{"compound": "gamma-Nb₄N₃", "system": "(100)-oriented surface", "method": "BEEF-vdW, on RPBE's structures", "adsorption energy of O by BEEF-vdW [eV]": -1.65}
{"compound": "IrCuGa₂", "space_group": "Cmme, no. 67", "system": "(110)-oriented surface, slab: large", "method": "BEEF-vdW, on RPBE's structures", "adsorption energy of O by BEEF-vdW [eV]": 0.15, "adsorption energy of CO by BEEF-vdW [eV]": -1.56, "adsorption energy of O less that of CO by BEEF-vdW [eV]": 1.70}